Calculated properties

Within rev-vdW-DF2//r²SCAN+rVV10, a full inhibitor layer of (dimethylamino)trimethylsilane (bound by SiMe3(NMe2) + H* → SiC3H9* + C2H7N) on amorphous Si$_{2}$N$_{2}$O (1.7 NH$_{2}$/nm², 3.4 OH/nm², 3.4 NH/nm²) (1.18 nm² surface unit cell, packing density 2.5 molecules/nm²) (remark: r2SCAN+rVV10 missed its lab check on layers' densities and losses; one patch of a glass that a learned potential made; the slab has a lower form) is found to have a mean reaction energy per molecule of -0.66 eV and a reaction energy of putting back the most weakly held molecule of -0.40 eV.

A full inhibitor layer of butanethiol (bound by BuSH → C4H9* + S* + ½ H2) on pristine W(110) (1.48 nm² surface unit cell, packing density 2.7 molecules/nm²) was studied in RPBE//r²SCAN+rVV10 (remark: r2SCAN+rVV10 missed its lab check on layers' densities and losses; the first product reacted further; this form may be reached only by further steps), where its mean reaction energy per molecule equals -2.41 eV and its reaction energy of putting back the most weakly held molecule equals -1.88 eV.

A full inhibitor layer of benzotriazole (bound by benzotriazole + OH* → C6H4N3* + H2O) on amorphous HfO2 with 6.7 OH per nm² (1.19 nm² cell, 4.2 molecules per nm²) was studied in HSE06-D3(BJ)//r²SCAN+rVV10 (remark: r2SCAN+rVV10 missed its lab check on layers' densities and losses; one patch of a glass that a learned potential made), where its mean reaction energy per molecule equals -0.52 eV and its reaction energy of putting back the most weakly held molecule equals -0.19 eV.

A full inhibitor layer of pivalic acid (bound by tBuCOOH + NH2* → C5H9O2* + NH3) on amorphous Si3N4 with 4.3 NH2 and 4.3 NH per nm² (1.16 nm² cell, 3.4 molecules per nm²) was studied in optB88-vdW//r²SCAN+rVV10 (remark: r2SCAN+rVV10 missed its lab check on layers' densities and losses; one patch of a glass that a learned potential made; the slab has a lower form), where its mean reaction energy per molecule equals -0.76 eV and its reaction energy of putting back the most weakly held molecule equals -0.53 eV.

Within rev-vdW-DF2//r²SCAN+rVV10, a full inhibitor layer of (dimethylamino)trimethylsilane (bound by SiMe3(NMe2) → SiC3H9* + C2H6N*) on Ru(0001), with a quarter layer of O in hcp hollows (2×2) (1.76 nm² cell, 1.1 molecules per nm²) (remark: r2SCAN+rVV10 missed its lab check on layers' densities and losses) is found to have a mean reaction energy per molecule of -1.90 eV and a reaction energy of putting back the most weakly held molecule of -1.84 eV.

A full inhibitor layer of trichloro(propyl)silane (bound by Si(nPr)Cl3 + H* → SiC3H7Cl2* + HCl) on a-SiO$_{2}$ slab with 4.1 surface OH per nm² (1.45 nm² surface unit cell, packing density 2.8 molecules/nm²) was studied in r²SCAN+rVV10 (remark: this method missed its lab check on layers' densities and losses; one patch of a glass that a learned potential made; the slab has a lower form; this layer may not form), where its mean reaction energy per molecule equals -0.49 eV and its reaction energy of putting back the most weakly held molecule equals -0.42 eV.

Within r²SCAN+rVV10, a full inhibitor layer of butanethiol (bound by BuSH → C4H9S* + ½ H2) on pristine Mo(110) (1.54 nm² surface unit cell, packing density 5.9 molecules/nm²) (remark: this method missed its lab check on layers' densities and losses) is found to have a mean reaction energy per molecule of -2.71 eV and a reaction energy of putting back the most weakly held molecule of -2.35 eV.

A full inhibitor layer of aniline (bound by aniline → C6H6N* + H*, opening a bond of the surface) on Si(100)-(2×1) surface with one NH$_{2}$ and one H per dimer and all NH$_{2}$ groups aligned on one side of the row (1.18 nm² surface unit cell, packing density 2.5 molecules/nm²) was studied in rev-vdW-DF2//r²SCAN+rVV10 (remark: r2SCAN+rVV10 missed its lab check on layers' densities and losses; this layer may not form), where its mean reaction energy per molecule equals -0.64 eV and its reaction energy of putting back the most weakly held molecule equals -0.66 eV.

A full inhibitor layer of ethanol (bound by EtOH → C2H5O* + ½ H2) on TiN (100), bare (1.78 nm² surface unit cell, packing density 6.7 molecules/nm²) was studied in rev-vdW-DF2//r²SCAN+rVV10 (remark: r2SCAN+rVV10 missed its lab check on layers' densities and losses), where its mean reaction energy per molecule equals -1.30 eV and its reaction energy of putting back the most weakly held molecule equals -1.17 eV.

Within r²SCAN+rVV10, a full inhibitor layer of (dimethylamino)trimethylsilane (bound by SiMe3(NMe2) + H* → SiC3H9* + C2H7N) on a-InGaZnO$_{4}$ slab with 6.9 surface OH per nm² (1.16 nm² surface unit cell, packing density 3.4 molecules/nm²) (remark: this method missed its lab check on layers' densities and losses; one patch of a glass that a learned potential made; the slab has a lower form) is found to have a mean reaction energy per molecule of -0.92 eV and a reaction energy of putting back the most weakly held molecule of -0.63 eV.

Within rev-vdW-DF2//r²SCAN+rVV10, a full inhibitor layer of pyridine (bound by pyridine → pyridine*) on wz-CoO(0001) with 5.7 bridging OH nm⁻², as a model of the native oxide on cobalt (1.40 nm² surface unit cell, packing density 2.8 molecules/nm²) (remark: r2SCAN+rVV10 missed its lab check on layers' densities and losses; this layer may not form; this method nearly closes the oxide's gap) is found to have a mean reaction energy per molecule of -1.15 eV.

A full inhibitor layer of butanethiol (bound by BuSH → C4H9S* + H*) on bare (010) surface plane of NiSi (Pnma indexing, shortest cell edge along b) (1.13 nm² surface unit cell, packing density 4.4 molecules/nm²) was studied in RPBE//r²SCAN+rVV10 (remark: r2SCAN+rVV10 missed its lab check on layers' densities and losses; the slab has a lower form), where its mean reaction energy per molecule equals -0.37 eV and its reaction energy of putting back the most weakly held molecule equals 0.03 eV.